Simulation summary

Crystal & Space group & Method & Modulus of rigidity (G) [GPa] & Young modulus [GPa] \\
\hline
nickel manganese oxide NiMnO$_{3}$ & C2/m & r2SCAN+U & 76 & 190 \\